Simulation summary

At the r²SCAN level, Hf3Rh2Cu (space group P4/mmm) shows a 400–700 nm absorption cross section per volume of a sphere in water in the small-particle limit of 24 μm²/μm³ and a 700–1350 nm absorption cross section per volume of a sphere in water in the small-particle limit of 4.7 μm²/μm³.

At the r²SCAN level, Pt2Bi (space group C2/m) shows a 400–700 nm absorption cross section per volume of a sphere in water in the small-particle limit of 17 μm²/μm³ and a 700–1350 nm absorption cross section per volume of a sphere in water in the small-particle limit of 4.4 μm²/μm³.

According to r²SCAN, ScHfCo2 (space group Fm-3m) has a 400–700 nm absorption cross section per volume of a sphere in water in the small-particle limit of 10 μm²/μm³ and a 700–1350 nm absorption cross section per volume of a sphere in water in the small-particle limit of 8.1 μm²/μm³.

At the r²SCAN level, Y2MgRu (space group Pnma) shows a 400–700 nm absorption cross section per volume of a sphere in water in the small-particle limit of 16 μm²/μm³ and a 700–1350 nm absorption cross section per volume of a sphere in water in the small-particle limit of 5.4 μm²/μm³.